Computed values

Formula  Symmetry  Method  Result
Na2LiTaSe4  P-42m  r2SCAN+rVV10  hole effective mass mh* in the (001) plane 5.1 m_e; mh* along c 1.6 m_e
BaAcBiO4  Imma  r2SCAN meta-GGA  average Bader charge of Ba 1.54 e; average Bader charge of Bi 1.82 e; average Bader charge of Ac 2.21 e; average Bader charge of O -1.39 e
Ga8CoLu2  No. 123  r2SCAN meta-GGA  energy width ΔE of the hyperbolic window 0.00 eV; average interband dielectric loss factor ε″ over the 800–2500 nm band 38
Zn2PdBa2  No. 12  r2SCAN meta-GGA  volume-specific absorption cross-section σ_abs/V of a small sphere in H₂O (400–700 nm) 33 μm²/μm³; volume-specific absorption cross-section σ_abs/V of a small sphere in H₂O (700–1350 nm) 6.3 μm²/μm³